Computed values

Task: estimate the r2SCAN+rVV10 result for one Ta atom adsorbed on the Cu(111) slab with an applied equibiaxial tensile strain of 1.5%.
Answer: distance to the nearest Cu atom (at its lowest site) 2.42 Å, height above the clean surface's outermost atom (at its lowest site) 1.79 Å, Bader charge (at its lowest site) 0.65 e and magnitude of its Hirshfeld spin moment (at its lowest site) 2.00 μB